Calculated properties

Within PBE0-D3(BJ)/SMD//B3LYP-D4, the aqueous cleavage of the Sb-O bond of Sb(OH)2-OSb(OH)2 (a cluster model of the native oxide of a III-V compound of Sb) by HF (3 extra explicit H2O, [etchant] = 1 M, associative pathway) (remark: this method missed its lab check; no saddle was found, so a constrained structure stands in for it) is found to have a Gibbs energy of the third transition state relative to the separated reactants (Sb-O breaks, 25 °C) of 5.6 kJ/mol.
Within ωB97M-V/C-PCM//B3LYP-D4, HF-mediated Ge–O cleavage of Ge(OH)2F-OSiH3 in water (cluster model for the oxide of SiGe) (3 extra explicit H2O, [etchant] = 1 M, associative pathway) (remark: this method missed its lab check; in ωB97M-V/SMD it lies below a neighboring minimum, so is no barrier from that side) is found to have a Gibbs energy of the third transition state relative to the separated reactants (2 H transfers, 25 °C) of 30.6 kJ/mol and a Gibbs energy of the fourth transition state relative to the separated reactants (H transfer, 25 °C) of 23.8 kJ/mol.
Within ωB97M-V/C-PCM//B3LYP-D4, HF2⁻-mediated Si–Ge bond scission in the SiGe model cluster Si(GeH3)3-GeH3 in water (3 extra explicit H2O, [etchant] = 1 M, associative pathway) (remark: this method missed its lab check; in ωB97M-V/SMD it lies below a neighboring minimum, so is no barrier from that side) is found to have a Gibbs energy of the third transition state relative to the separated reactants (H transfer, 25 °C) of 95.1 kJ/mol.
the aqueous cleavage of the Si-O bond of SiF3-OSO2OH (a cluster model of SiO2 in sulfuric acid) by water (helped by H3PO4) (3 further explicit waters, etchant at 1 mol/L, associative path) was studied in r2SCAN-D4/SMD//B3LYP-D4 (remark: this method missed its lab check; in ωB97M-V/SMD it lies below a neighboring minimum, so is no barrier from that side), where its Gibbs energy of the third transition state relative to the separated reactants (H transfer, 25 °C) equals -60.9 kJ/mol.
Within ωB97M-V/C-PCM//B3LYP-D4, Si–O bond cleavage in Si(OH)F2-OSiH3 (SiO2 cluster model) by HF with acetic acid in aqueous solution (associative reaction path, 1 M etchant as a preformed complex, 3 added explicit waters) (remark: this method missed its lab check; no saddle was found, so a constrained structure stands in for it; in ωB97M-V/SMD it lies below a neighboring minimum, so is no barrier from that side) is found to have a Gibbs energy of the third transition state relative to the separated reactants (Si-O breaks, 25 °C) of 31.5 kJ/mol.
HF2⁻-mediated Si–O bond scission in the SiO2 model cluster Si(OH)F2-OSi(OH)3 in water (3 extra explicit H2O, [etchant] = 1 M, associative pathway) was studied in r2SCAN-D4/SMD//B3LYP-D4 (remark: this method missed its lab check; in ωB97M-V/SMD it lies below a neighboring minimum, so is no barrier from that side), where its Gibbs energy of the third transition state relative to the separated reactants (H transfer, 25 °C) equals -16.7 kJ/mol and its Gibbs energy of the fourth transition state relative to the separated reactants (Si-O breaks, 25 °C) equals -13.5 kJ/mol.
the wet-etch step in which aqueous HF2⁻ breaks the Ge-O bond of the SiGe oxide model GeF3-OSiH3 (3 extra explicit H2O, [etchant] = 1 M, associative pathway) was studied in r2SCAN-D4/SMD//B3LYP-D4 (remark: this method missed its lab check; in ωB97M-V/SMD it lies below a neighboring minimum, so is no barrier from that side), where its Gibbs energy of the third transition state relative to the separated reactants (H transfer, 25 °C) equals -103.1 kJ/mol.
Si–O bond cleavage in SiH3–OSiH3 (HSQ cluster model) by HF in aqueous solution (3 extra explicit H2O, [etchant] = 1 M, associative pathway) was studied in DLPNO-CCSD(T)/CBS//B3LYP-D4 plus ωB97M-V/SMD solvation (remark: this method missed its lab check; no saddle was found, so a constrained structure stands in for it), where its Gibbs energy of the third transition state relative to the separated reactants (Si-O breaks, 25 °C) equals 25.6 kJ/mol.